{"compound": "(11-20) trigonal palladium ditelluride surface", "space_group": "P-3m1", "system": "10.1 Å film", "method": "GGA-PBEsol", "work function φ [eV]": 4.7}
{"compound": "hexagonal Nb2TaN3", "space_group": "P-6m2", "method": "r²SCAN", "remark": "doubtful: the average over energy may be far from the value at the Fermi level itself, and can even change the other way", "DOS near EF (about ±0.4 eV) [states/eV per atom]": 0.081}
{"compound": "trigonal Al3SbAs2", "space_group": "P3m1", "method": "GGA-PBE", "formation energy from the elements [eV atom⁻¹]": -0.3}
{"compound": "orthorhombic Cs4PCl", "space_group": "Pmc21", "system": "neutral chlorine-site vacancy (V_Cl), 24-atom cell", "method": "GGA-PBE", "total magnetic moment per cell [Bohr magnetons]": 0.978, "largest local magnetic moment (spin contribution) [Bohr magnetons]": 0.022}
{"compound": "trigonal Fe2Mn", "space_group": "P-3m1", "method": "GGA-PBE", "total magnetic moment per atom [μB/atom]": 1.7}
{"compound": "(0 1 0) monoclinic GaCsSe3 surface", "space_group": "P21/c", "system": "12.8 Å film", "method": "LDA", "valence band maximum below the vacuum level [eV]": 4.5}
{"compound": "trigonal zirconium molybdate", "space_group": "P-3m1", "system": "two-dimensional crystal, 1 layer", "method": "PBE0@PBE", "theoretical direct gap Eg,dir [eV]": 5.840}
{"compound": "(11-20) rhombohedral Cd5S4Se surface", "space_group": "R3m", "system": "8.3 Å film", "method": "r²SCAN", "CBM depth below vacuum [eV]": 4.2}